Ta3NbO10 [Amm2], -3.6% biaxial strain in the (001) plane
functional: DFT (PBEsol)
mean electron effective mass: 1.25 m_e